Simulation summary

## amorphous In-Ga-Zn oxide (In:Ga:Zn = 3:1:2), O atom (bonded to 1 In and 2 Ga; 3.09 Å from the defect) at interstitial H (charge -1; as H on metal; nearest metals In at 1.7 Å, In at 3.1 Å, In at 3.3 Å, Ga at 3.6 Å and Zn at 3.7 Å)
HSE06 on r2SCAN geometries results
remark: such values missed their lab check; a learned potential made the glass; usually not the lowest form at this charge
nuclear quadrupole coupling constant C_Q of ¹⁷O: 5.35 MHz

## InGaZnO4 (amorphous, quench rate = 270 K/ps), O atom (bonded to 1 In, 1 Ga and 1 Zn; 2.11 Å from the defect) at interstitial H (charge +1; as a hydroxyl; nearest metals Ga at 2.4 Å, Zn at 2.4 Å, Zn at 2.6 Å, Zn at 2.9 Å and Zn at 3.2 Å)
LAK on r2SCAN geometries results
remark: such values missed their lab check; a learned potential made the glass
nuclear quadrupole coupling constant C_Q of ¹⁷O: -3.66 MHz

## amorphous In2O3, O atom (bonded to 4 In; 3.49 Å from the defect) at an O vacancy (charge +2; the missing O was bonded to 3 In; nearest metals In at 2.4 Å, In at 2.6 Å, In at 2.8 Å, In at 3.8 Å and In at 3.9 Å)
r2SCAN results
remark: such values missed their lab check; a learned potential made the glass
nuclear quadrupole coupling constant C_Q of ¹⁷O: -2.14 MHz
quadrupolar asymmetry parameter η_Q: 0.21

## amorphous Ga-Zn oxide (Ga:Zn = 5:1), O atom (neighbours Ga at 1.86 Å (which has 4 O), Ga at 1.90 Å (5 O), Ga at 1.90 Å (5 O); 2.41 Å from the defect) at interstitial H (charge -1; as H on metal; nearest metals Ga at 1.5 Å, Ga at 1.8 Å, Ga at 3.0 Å, Ga at 3.1 Å and Ga at 3.2 Å)
HSE06 on r2SCAN geometries results
remark: such values missed their lab check; a learned potential made the glass; usually not the lowest form at this charge
nuclear quadrupole coupling constant C_Q of ¹⁷O: 4.93 MHz
quadrupolar asymmetry parameter η_Q: 0.14